| Formula | Symmetry | Case | Method | Remark | Result |
|---|---|---|---|---|---|
| In5N2AsSb2 | R3m | - | v2-sregTM | - | density of states within about 0.2 eV of the Fermi energy 0.183 states/eV per atom |
| HfTa2N | P4/nmm | at 6 GPa | SCAN+rVV10 | - | density of states within about 0.2 eV of the Fermi energy 0.617 states/eV per atom |
| ZrGaGe2 | I4/mmm | - | TM | - | density of states within about 0.2 eV of the Fermi energy 0.576 states/eV per atom; Fermi velocity averaged over the Fermi surface 4.718 10⁵ m/s |
| YZr2N3 | I4/mmm | +1% biaxial strain in the (001) plane, other dimensions held | AM05 | - | density of states within about 0.2 eV of the Fermi energy 0.273 states/eV per atom; E(ε) − E(0) 4.021 meV/atom; avg. in-plane stress (+ = tension) 5.508 GPa |
| Mg2ScPd2 | C2/m | +1.6% uniaxial strain along [001], other dimensions held | HSE06 | doubtful: the k-mesh, or the interpolation on it, may be too coarse | density of states within about 0.2 eV of the Fermi energy 0.356 states/eV per atom |
| Pb4Bi2O | I4/mmm | - | BLYP | - | density of states within about 0.2 eV of the Fermi energy 0.260 states/eV per atom |
| W3V | Cmmm | - | LDA | - | density of states within about 0.2 eV of the Fermi energy 0.491 states/eV per atom; Fermi velocity averaged over the Fermi surface 6.255 10⁵ m/s |
| HfTaTi2N4 | Cmmm | - | r2SCAN | - | density of states within about 0.2 eV of the Fermi energy 0.417 states/eV per atom |
| RhPdCuAl | F-43m | at 6 GPa | r2SCAN | - | density of states within about 0.2 eV of the Fermi energy 0.253 states/eV per atom; Fermi velocity averaged over the Fermi surface 6.822 10⁵ m/s |
| WTaSi2 | P-6m2 | on the lattice of WMoSi2 | SCAN | - | density of states within about 0.2 eV of the Fermi energy 0.482 states/eV per atom; Fermi velocity averaged over the Fermi surface 4.968 10⁵ m/s |
| CoIn2 | I4/mcm | - | LDA | doubtful | density of states within about 0.2 eV of the Fermi energy 0.725 states/eV per atom |
| NbVW2 | Fm-3m | - | PBEsol | - | density of states within about 0.2 eV of the Fermi energy 0.726 states/eV per atom; Fermi velocity averaged over the Fermi surface 6.317 10⁵ m/s; Voigt–Reuss–Hill shear modulus 77.49 GPa; isotropic Young's modulus in the Voigt–Reuss–Hill (VRH) scheme 211.1 GPa; C11 399.2 GPa; C12 183.1 GPa |
| infinite-layer SrCuO2 | P4/mmm | +2.4% uniaxial strain along [110] | LAK | - | density of states within about 0.2 eV of the Fermi energy 0.187 states/eV per atom; Fermi velocity averaged over the Fermi surface 6.574 10⁵ m/s; E(ε) − E(0) 5.751 meV/atom; stress along the uniaxial loading direction (positive for tension) 6.143 GPa |
| Y2GaC | R-3m | - | LDA | - | density of states within about 0.2 eV of the Fermi energy 0.885 states/eV per atom; Fermi velocity averaged over the Fermi surface 3.243 10⁵ m/s |
| LaZn3Si | P4mm | - | PBEsol | - | density of states within about 0.2 eV of the Fermi energy 0.327 states/eV per atom; Voigt–Reuss–Hill shear modulus 62.69 GPa; isotropic Young's modulus in the Voigt–Reuss–Hill (VRH) scheme 151.8 GPa; C11 160.2 GPa; C12 47.24 GPa; C13 54.98 GPa |
| 1T-ZrTe2 | P-3m1 | +3% uniaxial strain along [1-100] | MS0 | - | density of states within about 0.2 eV of the Fermi energy 0.223 states/eV per atom; Fermi velocity averaged over the Fermi surface 3.814 10⁵ m/s |
| Pt8Sn | I4/mmm | - | r2SCAN+rVV10 | - | density of states within about 0.2 eV of the Fermi energy 0.933 states/eV per atom |
| Ti3Ta | Cmcm | on the lattice of Ti3V | HSE06 | - | density of states within about 0.2 eV of the Fermi energy 0.679 states/eV per atom |
| Cd5Zn | P-6m2 | on the lattice of Mg5Zn | optB86b-vdW | - | density of states within about 0.2 eV of the Fermi energy 0.384 states/eV per atom |
| RhAg5 | P4/mmm | - | r2SCAN | - | density of states within about 0.2 eV of the Fermi energy 0.558 states/eV per atom; spin polarization P close to the Fermi level -42.04 %; maximum site-projected spin moment 0.846 μB |
| Sr2CuZnO4 | P4/mmm | +1% biaxial strain in the (001) plane | r2SCAN | - | density of states within about 0.2 eV of the Fermi energy 0.088 states/eV per atom; E(ε) − E(0) 2.088 meV/atom; avg. in-plane stress (+ = tension) 2.062 GPa |
| Nb5Cr | Cmmm | - | revTPSS | - | density of states within about 0.2 eV of the Fermi energy 1.267 states/eV per atom |
| GaTiO | P4/nmm | - | rVV10 | - | density of states within about 0.2 eV of the Fermi energy 0.498 states/eV per atom; Voigt–Reuss–Hill shear modulus 40.05 GPa; isotropic Young's modulus in the Voigt–Reuss–Hill (VRH) scheme 104.8 GPa; C11 72.63 GPa; C12 62.61 GPa; C13 56.02 GPa |
| InAl3N3Sb | P3m1 | - | HSE06 | - | density of states within about 0.2 eV of the Fermi energy 0.109 states/eV per atom |
| Co2Fe3 | C2/m | - | LDA | - | density of states within about 0.2 eV of the Fermi energy 0.959 states/eV per atom; spin polarization P close to the Fermi level -54.33 %; maximum site-projected spin moment 2.528 μB |
| ZrPd2Au | I4/mmm | at 5 GPa | r2SCAN+SOC | - | density of states within about 0.2 eV of the Fermi energy 0.313 states/eV per atom; Fermi velocity averaged over the Fermi surface 6.031 10⁵ m/s |
| Mo2MnS2Se4 | P3m1 | - | HSE06 | not the ground state | density of states within about 0.2 eV of the Fermi energy 0.072 states/eV per atom; spin polarization P close to the Fermi level 96.17 %; maximum site-projected spin moment 3.713 μB |
| Pd5Ag | P4/mmm | - | HISS | - | density of states within about 0.2 eV of the Fermi energy 0.698 states/eV per atom |
| BaAgAl | P4/nmm | on the lattice of BaAgSn | WC | - | density of states within about 0.2 eV of the Fermi energy 0.967 states/eV per atom |
| ScZrRh6 | P4/mmm | - | optB86b-vdW | - | density of states within about 0.2 eV of the Fermi energy 0.943 states/eV per atom |
| Sc5Rh | C2/m | - | PBEsol | - | density of states within about 0.2 eV of the Fermi energy 1.277 states/eV per atom; Voigt–Reuss–Hill shear modulus 36.99 GPa; isotropic Young's modulus in the Voigt–Reuss–Hill (VRH) scheme 93.99 GPa; Poisson's ratio (Hill) 0.271; longitudinal wave velocity of the polycrystalline aggregate 5.243 km/s; transverse elastic wave velocity in the polycrystal 2.941 km/s |
| ZnY3C | Pm-3m | - | r2SCAN+SOC | doubtful: the average over energy may be far from the value at the Fermi level itself, and can even change the other way | density of states within about 0.2 eV of the Fermi energy 1.290 states/eV per atom |